unsaturated As bond with As, Ga and In back-bonds, one each, near the interface of Al2O3 on As-terminated In0.5Ga0.5As(001), 1.4 Å into the In0.5Ga0.5As from interface 2, the lower As-terminated (001) face of In0.5Ga0.5As against Al2O3, total charge 0, reaction: among the atoms of As• + H2S, a step that forms As-S by RPBE (remark: one path at one site in one model; not checked against measurements) -> E_FS − E(DB⁰) − E(H2S, gas) 0.54 eV